Computed values

In at the symmetric [1-100] tilt grain boundary with (11-24) boundary plane in hcp Ru, solute coverage of one atom per 0.65 nm²
functional: PBEsol
remark: the same calculation in r2SCAN missed its lab check
lowest segregation energy, referenced to a substitutional site in bulk Ru (negative values favour segregation): -1.35 eV

phosphorus at the coincidence-lattice interface between Ru(0001) and the N-terminated (0001) face of WC-type TaN, on the most strongly compressed Ru site, 1.01 nm²/solute, 16:13 matched surface cells, rotated 13.9°, TaN strained by 2.2%/2.2%
functional: r²SCAN
remark: not checked against measurements; an idealized interface, with no sites tried inside the TaN
segregation energy ΔE_seg from a bulk Ru substitutional site (negative if bound): -0.87 eV

Mn at the coincidence interface of Ru(0001) with bcc Ta(110), A = 0.76 nm² per solute, coincidence lattice of 6:5 surface meshes, azimuthal rotation 19.5°, Ta strained by 0.2% and -1.8%
functional: RPBE
remark: not checked against measurements; an idealized interface, with no sites tried inside the Ta
lowest segregation energy, referenced to a substitutional site in bulk Ru (negative values favour segregation): -0.11 eV

Al solute at the coincidence interface between Ru(0001) and Ti(0001), most open Ru site substituted, 1 solute/1.01 nm², supercell of 16:13 surface cells, relative rotation 13.9°, strain in Ti 2.2% and 2.2%
functional: r²SCAN
remark: not checked against measurements; an idealized interface, with no sites tried inside the Ti
segregation energy ΔE_seg from a bulk Ru substitutional site (negative if bound): -0.12 eV

magnesium segregated at the Ru(0001)∥Si-terminated 3C-SiC(111) coincidence interface, solute coverage 1 atom per 0.76 nm², 4:3 coincidence cell, 30° rotation, SiC strained 1.4% and 1.4%
functional: r²SCAN
remark: not checked against measurements; an idealized interface, with no sites tried inside the SiC
lowest segregation energy, referenced to a substitutional site in bulk Ru (negative values favour segregation): -1.19 eV

Mn at the Ru(0001)/bilayer graphene coincidence interface, most compressed Ru site substituted, 1 solute/0.82 nm², supercell of 13:16 surface cells, relative rotation 13.9°, strain in graphene -1% and -1%
functional: r²SCAN+rVV10
remark: not checked against measurements; an idealized interface, with no sites tried inside the graphene
segregation energy ΔE_seg from a bulk Ru substitutional site (negative if bound): -0.52 eV

Al at the Ru(0001)/O-terminated α-quartz SiO2(0001) coincidence interface, solute coverage 1 atom per 0.82 nm², 13:4 coincidence cell, 13.9° rotation, SiO2 strained -0.9% and -0.9%
functional: PBEsol
remark: not checked against measurements; an idealized interface, with no sites tried inside the SiO2; may depend strongly on the coverage
lowest segregation energy, referenced to a substitutional site in bulk Ru (negative values favour segregation): -2.59 eV